Computed values

NbSSe [P-6m2], neutral Nb vacancy (next to 6 Se), 24-atom cell / PBE+D3(BJ) / density of states within about 0.4 eV of the Fermi level: 0.578 states/eV per atom
ZnHgTi₂O₄Cl₄, sheet / LDA (remark: doubtful: it includes the strain energy of another functional's geometry) / energy of mixing from ZnTiO2Cl2 and HgTiO2Cl2 as such sheets: 3.183 meV/atom